PBEsol+SOC predicts that FeMoCoPt (space group P4/nmm) (1 + 1 superlattice) has a density of states N(E) averaged over approximately E$_F$ ± 0.4 eV of 0.957 states/eV per atom, a largest local magnetic moment (spin contribution) of 2.610 Bohr magnetons and a maximum magnitude of the site-projected orbital moment of 0.056 Bohr magnetons. PBEsol gives InGaP$_2$ (space group P3m1) (superlattice period 2 + 2) a G$_H$ of 39.02 GPa, a Young's modulus (Voigt–Reuss–Hill average) of 99.39 GPa, a VRH Poisson's ratio of 0.274, an empirically predicted hardness H$_V$ of 5.892 GPa, a longitudinal sound speed in the polycrystalline material of 5.269 km/s and a transverse sound velocity v$_t$ of the polycrystalline aggregate of 2.942 km/s. LDA gives a sheet of SiP (two layers, turned 180°, P over Si) a binding energy per unit area between the two layers of 0.169 J m-2. TASK predicts that Cu2Ni2InSb (space group P-4m2) (2 + 2 superlattice) has a density of states N(E) averaged over approximately E$_F$ ± 0.4 eV of 0.607 states/eV per atom.